DFT results

| Formula | Case | Functional | Remark | Electronic part (gas phase) of the Gibbs activation barrier at 25 °C [kJ mol⁻¹] | Implicit-solvent correction to the activation free energy at 25 °C [kJ mol⁻¹] | ΔZPE term of the free-energy barrier ΔG‡ at 25 °C [kJ mol⁻¹] | ΔH‡_thermal (25 °C, excl. ZPE) [kJ mol⁻¹] | Activation entropy term −TΔS‡ at 25 °C [kJ mol⁻¹] |
|---|---|---|---|---|---|---|---|---|
| the aqueous cleavage of the Cd-Te bond of Cd(OH)(H2O)2-TeH (a cluster model of CdTe) by HBr | 3 further explicit waters, etchant at 1 mol/L, its parts already together, a path on which the metal first binds the new group | ωB97M-V/SMD//B3LYP-D4 | this method missed its lab check; the metal has fewer neighbors than in many solids, so may react far more easily than its film; the metal may hold too few waters; ωB97M-V's barriers on metals are below measured ones | 103.8 | -46.6 | -5.8 | 1.2 | -3.8 |
| aqueous-phase scission of the silicon–oxygen bond in Si(OH)3-OSiH3 (a molecular model for SiO2) by the OH⁻ ion | explicit solvation by 6 further H2O, 1 mol dm⁻³ etchant, by an associative mechanism | ωB97M-V/SMD//B3LYP-D4 | this method missed its lab check | 23.9 | 26.3 | 0.6 | -4.1 | 9.2 |
| cleavage of the Si-H bond of Si(GeH3)3-H (a cluster model of SiGe) by HF2⁻ with NH4⁺ in aqueous solution | associative route in 1 M pre-associated etchant with 3 extra explicit solvent waters | ωB97M-V/SMD//B3LYP-D4 | this method missed its lab check | 47.7 | -7.9 | -2.3 | 2.5 | 48.7 |
| Si–Si oxidation by ClO⁻(aq) in silicon modeled as the SiH(SiH3)F-SiH3 cluster | 3 extra explicit H2O, [etchant] = 1 M, multistep oxidation pathway | ωB97M-V/SMD//B3LYP-D4 | this method missed its lab check; only the oxidant's O transfer was searched, and its Cl transfer may be much faster | 44.9 | -5.6 | -2.1 | -0.9 | 2.2 |
| the aqueous cleavage of the Ti-N bond of Ti(OOH)(OH)2-NHTi(OH)3 (a cluster model of titanium nitride in peroxide) by H2O2 (keeping its O-O bond) | 3 further explicit waters, etchant at 1 mol/L, a path on which the metal first binds the new group | ωB97M-V/SMD//B3LYP-D4 | this method missed its lab check; the vibrations don't confirm a saddle; the metal has fewer neighbors than in many solids, so may react far more easily than its film; the metal may hold too few waters; ωB97M-V's barriers on metals are below measured ones; forms with a further bridge, which can be much lower, were left out | 125.9 | -61.0 | -13.5 | 1.1 | -3.1 |
| H3PO4-induced splitting of WO2(OH)-OWO2OH (WO3 model cluster) at its W–O bond under aqueous conditions | no additional explicit H2O molecules, 1 mol/L etchant, path in which the incoming group first binds to the metal | ωB97M-V/SMD//B3LYP-D4 | this method missed its lab check; rough, as its top isn't a saddle; the metal has fewer neighbors than in many solids, so may react far more easily than its film; the metal may hold too few waters; ωB97M-V's barriers on metals are below measured ones; forms with a further bridge, which can be much lower, were left out | 51.1 | -16.2 | -3.1 | -0.4 | 0.4 |
| the aqueous oxidation of the Si-H bond of SiH(SiH3)F-H (a cluster model of silicon) by peracetic acid | 3 further explicit waters, etchant at 1 mol/L, multistep oxidation | ωB97M-V/SMD//B3LYP-D4 | this method missed its lab check | 74.4 | -33.3 | -1.5 | 0.7 | 45.7 |
| the aqueous cleavage of the In-O bond of In(OH)2(H2O)-OZn(OH)(H2O)2 (a cluster model of an oxide of In, Ga, Zn or Sn, such as IGZO or ITO) by water | 3 further explicit waters, in pure water, hydrolysis | ωB97M-V/SMD//B3LYP-D4 | this method missed its lab check; the metal has fewer neighbors than in many solids, so may react far more easily than its film; the metal may hold too few waters; ωB97M-V's barriers on metals are below measured ones; forms with a further bridge, which can be much lower, were left out | 126.5 | -88.4 | -7.0 | 0.4 | 0.0 |
| H3PO4-induced splitting of Ge(OH)-OGeOH (GeO model cluster) at its Ge–O bond under aqueous conditions | explicit solvation by 3 further H2O, 1 mol dm⁻³ etchant, by an associative mechanism | ωB97M-V/SMD//B3LYP-D4 | this method missed its lab check; counts from a minimum that may not be reached; rough, as its top isn't a saddle | 5.5 | 23.9 | -0.8 | 0.2 | -0.7 |
| hydrolysis of the Si–N bond in the silicon nitride cluster model Si(NH2)3-NH2 by water in aqueous solution | no added explicit waters, c(etchant) = 1 mol dm⁻³, via an associative pathway | ωB97M-V/SMD//B3LYP-D4 | this method missed its lab check; ωB97M-V's Si-N barriers are far below those from measured etch rates | 104.6 | -40.7 | 10.1 | -2.1 | 25.5 |
| aqueous Si–C bond cleavage in the low-k SiCOH model cluster Si(OH)F2–CH3 by H2O with the assistance of ethylenediamine | explicit solvation by 3 further H2O, 1 mol dm⁻³ etchant, by an associative mechanism | ωB97M-V/SMD//B3LYP-D4 | this method missed its lab check | 127.8 | 26.3 | -12.9 | -2.1 | 4.3 |
| aqueous oxidation of the Si-Ge bond of SiH2-Ge on an edge of a ten-atom cage cut from silicon and capped with H, as on a (100) face, with Si elsewhere (a cluster model of SiGe) by H2O2 | 3 extra explicit H2O, [etchant] = 1 M, multistep oxidation pathway | ωB97M-V/SMD//B3LYP-D4 | this method missed its lab check; ωB97M-V's barriers for Ge and SiGe are far above those from measured etch rates | 43.7 | 22.0 | -6.3 | -2.4 | 59.5 |
| the aqueous cleavage of the Al-N bond of Al(NH2)2(NH3)-NHAl(NH2)2(NH3) (a cluster model of AlN) by OH⁻ | 3 further explicit waters, etchant at 1 mol/L, hydrolysis | ωB97M-V/SMD//B3LYP-D4 | this method missed its lab check; a structure keeps a stray imaginary mode; the metal has fewer neighbors than in many solids, so may react far more easily than its film; the metal may hold too few waters; ωB97M-V's barriers on metals are below measured ones; forms with a further bridge, which can be much lower, were left out | 39.4 | -3.2 | -3.1 | -2.3 | 5.2 |
| aqueous cleavage of the Si-H bond of Si(OH)3-H by F⁻ with NH4⁺ | associative route in 1 M pre-associated etchant with 3 extra explicit solvent waters | ωB97M-V/SMD//B3LYP-D4 | this method missed its lab check | -11.7 | 37.5 | -0.7 | -0.7 | 51.8 |
| the aqueous cleavage of the Si-O bond of Si(OH)2-O in the ring Si(OH)2O(SiH2O)2 (a cluster model of strained SiO2) by HF with H3PO4 | 3 further explicit waters, etchant at 1 mol/L, its parts already together, associative path | ωB97M-V/SMD//B3LYP-D4 | this method missed its lab check | -37.2 | 18.6 | 11.9 | -3.2 | 62.4 |
| HF-induced splitting of NbO(OH)2-ONbO(OH)2 (Nb2O5 model cluster) at its Nb–O bond under aqueous conditions | 3 additional explicit waters, etchant concentration 1 mol/L, via initial coordination of the entering group to the metal | ωB97M-V/SMD//B3LYP-D4 | this method missed its lab check; the metal has fewer neighbors than in many solids, so may react far more easily than its film; the metal may hold too few waters; ωB97M-V's barriers on metals are below measured ones; forms with a further bridge, which can be much lower, were left out | 47.6 | -3.5 | -6.8 | -2.0 | 2.0 |
| H3PO4-assisted hydrolysis of the Si–N bond in the silicon nitride cluster model Si(NH2)F2-N(SiH3)2 in aqueous solution | explicit solvation by 3 further H2O, 1 mol dm⁻³ etchant, by an associative mechanism | ωB97M-V/SMD//B3LYP-D4 | this method missed its lab check; probably overstates the barrier, as another protonated group would leave first; another of the molecules may react from a side branch more easily; ωB97M-V's Si-N barriers are far below those from measured etch rates | 4.7 | 59.0 | -12.2 | -0.8 | 0.2 |
| aqueous cleavage of the In-O bond of In(OH)2(H2O)-OSn(OH)3 (a cluster model of an oxide of In, Ga, Zn or Sn, such as IGZO or ITO) by H2O2 (keeping its O-O bond) | 3 additional explicit waters, etchant concentration 1 mol/L, via initial coordination of the entering group to the metal | ωB97M-V/SMD//B3LYP-D4 | this method missed its lab check; the metal has fewer neighbors than in many solids, so may react far more easily than its film; the metal may hold too few waters; ωB97M-V's barriers on metals are below measured ones; forms with a further bridge, which can be much lower, were left out | 59.2 | -1.9 | -5.6 | -0.7 | 1.3 |
| the aqueous cleavage of the Si-C bond of SiF3-CH2Cl (a cluster model of a low-k film, as made or after a plasma) by HF2⁻ | 3 further explicit waters, etchant at 1 mol/L, associative path | ωB97M-V/SMD//B3LYP-D4 | this method missed its lab check | 165.5 | -74.7 | -9.1 | -2.1 | 6.2 |
| In-O scission by HO2⁻(aq) (no O-O scission in the anion, In2O3 modeled as the cluster In(OH)2(H2O)-OIn(OH)2(H2O)) | 3 additional explicit waters, etchant concentration 1 mol/L, via initial coordination of the entering group to the metal | ωB97M-V/SMD//B3LYP-D4 | this method missed its lab check; the metal has fewer neighbors than in many solids, so may react far more easily than its film; the metal may hold too few waters; ωB97M-V's barriers on metals are below measured ones; forms with a further bridge, which can be much lower, were left out | 9.6 | 23.1 | 1.5 | -3.4 | 6.6 |
| the aqueous cleavage of the Si-O bond of Si(OSiH3)(OH)2-OSiH3 (a cluster model of SiO2) by acid hydrolysis with H3O⁺ | 4 further explicit waters, etchant at 1 mol/L, associative path | ωB97M-V/SMD//B3LYP-D4 | this method missed its lab check; probably too high, as the hydronium must stay beside the bond | -31.2 | 44.2 | 5.3 | -5.6 | 68.5 |
| Ge–Ge bond-breaking reaction between water and Ge(GeH3)2(OH)-GeH3 (a cluster representing germanium) under aqueous conditions with H3PO4 as the assisting species | 3 additional explicit water molecules, 1 M etchant, direct pathway without adduct formation | ωB97M-V/SMD//B3LYP-D4 | this method missed its lab check; ωB97M-V's barriers for Ge and SiGe are far above those from measured etch rates | 102.3 | -10.5 | -3.2 | 0.6 | 55.1 |
| Si-Cl bond cleavage in Si(SiH3)3-Cl (cluster model of halogen-etched Si) by aqueous HF2⁻ | no added explicit waters, c(etchant) = 1 mol dm⁻³, via an associative pathway | ωB97M-V/SMD//B3LYP-D4 | this method missed its lab check; rough, as its top isn't a saddle; with so few waters the barrier may be far off | -79.4 | 66.9 | 4.1 | 3.4 | 29.2 |
| Si-O bond cleavage of Si(OH)F2-OH by aqueous HF together with H3PO4 | associative route in 1 M pre-associated etchant with 3 extra explicit solvent waters | ωB97M-V/SMD//B3LYP-D4 | this method missed its lab check | 2.1 | -38.1 | 13.4 | -2.6 | 57.8 |